Computed values

| compound | space group | functional | result |
|---|---|---|---|
| SbPOF8 | P21/c | r2SCAN+rVV10 | NN P–O separation 1.47 angstrom; NN P–F separation 1.50 angstrom; NN Sb–F separation 1.87 angstrom |
| Ga3Lu5O | I4/mcm | DFT (r2SCAN) | NN Lu–O separation 2.18 angstrom; smallest gallium–gallium separation d_min 2.66 angstrom; NN Lu–Ga separation 2.95 angstrom |
| Ta2NbGa | P4/mmm | DFT (r2SCAN) | NN Ta–Ga separation 2.82 angstrom; NN Ta–Nb separation 2.82 angstrom |
| C8H20Cl5Hg2N | P-1 | r2SCAN+rVV10 | NN H–C separation 1.09 angstrom; NN N–C separation 1.51 angstrom; NN Hg–Cl separation 2.36 angstrom |
| Ba2Cu5Zn5 | Pmmm | DFT (r2SCAN) | smallest copper–copper separation d_min 2.54 angstrom; NN Cu–Zn separation 2.57 angstrom; NN Ba–Cu separation 3.21 angstrom |
| FeYbKO3 | Cmcm | r2SCAN+U | NN Fe–O separation 1.89 angstrom; NN Yb–O separation 2.25 angstrom; NN K–O separation 2.82 angstrom |
| Y5Zr3 | Cmmm | DFT (r2SCAN) | NN Y–Zr separation 3.27 angstrom; smallest zirconium–zirconium separation d_min 3.27 angstrom; smallest yttrium–yttrium separation d_min 3.40 angstrom |
| Al4Cr3 | I4/mmm | DFT (r2SCAN) | smallest chromium–chromium separation d_min 2.52 angstrom; NN Cr–Al separation 2.59 angstrom |